Computed values

We ran HSE06 on a F–vacancy defect pair (F_O–V_O) in monoclinic HfO2 (space group P21/c, No. 14) (charge 0, spin 1/2, on the O site with 4 Hf at a mean 2.20 Å and the O site with 3 Hf at a mean 2.08 Å, about C1 symmetry, nucleus: Hf with 6 O at 2.08 to 2.23 Å, 3.28 Å from the atom with the most spin) (remark: hardly checked against measurements for such a metal; the orbital term is left out, and may be large; the isotropic part lacks core polarization) and found that its ¹⁷⁷Hf principal hyperfine coupling constant (smallest in magnitude) is -9.36 MHz, its ¹⁷⁷Hf A-tensor eigenvalue of intermediate magnitude is -26.7 MHz and its ¹⁷⁷Hf A-tensor eigenvalue of largest magnitude is -30.3 MHz.